{"compound": "hexagonal CuGe", "space_group": "P63/mmc, No. 194", "method": "BEEF-vdW", "density of states within about 0.4 eV of the Fermi level [states/eV per atom]": 0.328}
{"compound": "orthorhombic CdCu2SiTe4", "space_group": "Aem2, No. 39", "method": "r²SCAN+SOC", "density of states within about 0.4 eV of the Fermi level [states/eV per atom]": 0.224}
{"compound": "trigonal Fe8Ta3Mg", "space_group": "P3m1, No. 156", "system": "neutral magnesium-on-tantalum antisite defect (Mg_Ta) (next to 12 Fe, 1 Mg and 3 Ta), 36-atom cell", "method": "r2SCAN", "density of states within about 0.4 eV of the Fermi level [states/eV per atom]": 0.628, "spin polarisation near the Fermi level [%]": 6.40, "net spin moment of the cell [μB]": 41.91, "largest spin moment on one atom [μB]": 2.131}
{"compound": "cubic Mo2V12SiGe", "space_group": "Fm-3, No. 202", "method": "PET-OMAD-S (machine-learned potential)", "shear modulus (Hill average) [GPa]": 48.98, "Young's modulus (Hill average) [GPa]": 135.0, "highest zone-centre vibration of the computed cell [cm⁻¹]": 333.9, "energy of mixing from V6MoSi and V6MoGe in the Pm-3 structure [meV/atom]": -1.888, "Poisson's ratio (Hill average)": 0.378, "longitudinal speed of sound in a polycrystal [km/s]": 5.951}
{"compound": "Mg4RhAu2Ag", "space_group": "R-3m", "system": "Ca substituting for Mg (next to 3 Ag, 4 Au, 6 Mg and 1 Rh), 1 in 16", "method": "HSE06", "density of states within about 0.4 eV of the Fermi level [states/eV per atom]": 0.289}
{"compound": "Hf2Ge", "space_group": "I4/mcm", "system": "Cr substituting for Ge, 1 in 8", "method": "LDA", "density of states within about 0.4 eV of the Fermi level [states/eV per atom]": 0.763, "net spin moment of the cell [μB]": 0.012, "largest spin moment on one atom [μB]": 0.004}
{"compound": "tetragonal NaPoSe2(110) surface", "space_group": "I41/amd, No. 141", "system": "8.4 Å film", "method": "PBEsol", "surface energy [J/m²]": 0.4}
{"compound": "Na2AgPO4", "space_group": "I-42m", "system": "(100) surface, 12.1 Å film", "method": "r2SCAN", "electron affinity [eV]": 3.9}
{"compound": "BaTiF6", "space_group": "R-3m", "system": "(11-20) surface, 3.7 Å film", "method": "vdW-DF-cx", "ionization energy [eV]": 8.7}
{"compound": "monoclinic Ti5NaSe8", "space_group": "C2/m, No. 12", "system": "neutral selenium vacancy (V_Se) (site 3 of 4), 28-atom cell", "method": "r2SCAN", "density of states within about 0.4 eV of the Fermi level [states/eV per atom]": 0.735}
{"compound": "monoclinic Ni2Pd3Ru", "space_group": "P2/m, No. 10", "method": "PBEsol", "remark": "doubtful: it relaxed to a cell whose proportions differ from the given one's by over 8%", "density of states within about 0.4 eV of the Fermi level [states/eV per atom]": 1.718, "shear modulus (Hill average) [GPa]": 92.39, "Young's modulus (Hill average) [GPa]": 244.3, "Poisson's ratio (Hill average)": 0.322, "longitudinal speed of sound in a polycrystal [km/s]": 5.554, "transverse speed of sound in a polycrystal [km/s]": 2.846}
{"compound": "orthorhombic AgMg2F5", "space_group": "Cmcm, No. 63", "method": "r2SCAN", "theoretical band gap [eV]": 2.8}